(0001) face of wurtzite-structure ZnO after hydroxylation, carrying 5.6 OH bridges per nm², surface Zn atom (bonded to 3 O, and to N of the adsorbate; 1.2 Å below the adsorbate-free surface's top heavy atom) beside the adsorbed product of the step O-H* + SnMe(NMe2)3 → O-SnMe(NMe2)2* + HNMe2, at a coverage of 0.92/nm² / HSE06 ΔSCF on r2SCAN+rVV10 geometries (remark: its lab check passed, but had no case like this; the slab has an unscreened polarization field; the slab's own field lowers the top's lines by roughly 0.2 eV against the substrate's; the product may have lower forms) / binding energy offset of the zinc 2p3/2 photoemission peak from the substrate's own peak 0.13 eV